First-principles data

PBEsol run on LiLa2AuO2Te2 (P-4m2) finished: computed minimum direct band gap = 1.295 eV
rVV10 run on C2I4O2Pt2 (C2/c), -2.25% biaxial strain in the (001) plane (remark: doubtful) finished: harmonic mean of the directional hole effective masses = 1.951 m0
PET-OMAD-S (machine-learned potential) run on Cs3NaTe4 (Immm) (remark: without LO-TO splitting) finished: ω_max(Γ) = 214 1/cm
PBEsol run on Cs2Li4WO6 (P-3m1) finished: harmonic mean of the directional hole effective masses = 1.952 m0